Simulation summary

PBEsol gives the Mn2CdSi (110) surface (space group P4/mmm) (film thickness 7.7 Å) a mean distance to the nearest neighbour of 2.490 Å, a distance between the film's outermost nuclei of 6.222 Å and a shortest distance between two atoms of 2.373 Å.